At the DFT (r2SCAN) level, monoclinic Cs2HfF4Cl2 [C2/m, No. 12] shows a lowest zone-center optical phonon frequency (negative if imaginary) of 26.94 cm⁻¹.